Calculated properties

crystal  symmetry  system  theory  result
orthorhombic Ba2Pd3Ga4Sn  No. 21  K(Ba), 1 in 6  MACE-MPA-0 (machine-learned potential)  energy of substitution 1.3 eV
tetragonal Mn2Ga5  No. 127  (100) surface plane, 13.0 Å film  r²SCAN  density of states within about 0.2 eV of the Fermi energy 0.442 states/eV per atom; spin polarization ratio near the Fermi energy -18.18 %; maximum site-projected spin moment 3.699 μB
Ni2AgSn  -  film with its surfaces parallel to the (100) planes, about 9 Å thick ({0001} on the underlying hexagonal axes), with Ge for the outermost Sn  vdW-DF2  density of states within about 0.2 eV of the Fermi energy 0.667 states/eV per atom
Ca2Mg3Pd  R-3m  -  r²SCAN  a 5.997 Å; c 14.20 Å
rhombohedral Ga2Al2BAs5  No. 160  Si(Al) (site 2 of 2), 1 in 8  r²SCAN  a 3.904 Å; c 47.77 Å; mean dopant-site bond length (CN = 4) 2.384 Å; relative change in mean atomic volume -0.186 %
rhombohedral V2Ru3Ge2  No. 160  (11-20) surface plane, 10.4 Å film  r²SCAN  surface energy γ 2.3 J/m^2
rhombohedral HgZn2S3  No. 146  Vac(Hg)^{0} (site 1 of 2), 24-atom cell  HSE  theoretical electronic gap between occupied and empty levels 0.000 eV
Ag2Cu3F8  C2/m  (110) surface, 10.2 Å film  HSE  theoretical band gap Eg 3.8 eV